Calculated properties

When AlCu3Pt4 [C2/m, No. 12] is calculated with vdW-DF3-opt1 (remark: doubtful: it includes the strain energy of another functional's geometry), the E_form is -0.44 eV/atom.
When AgAsSe [Pnma, No. 62] is calculated with WC (remark: doubtful: it includes the strain energy of another functional's geometry), the E_form is 0.00 eV/atom.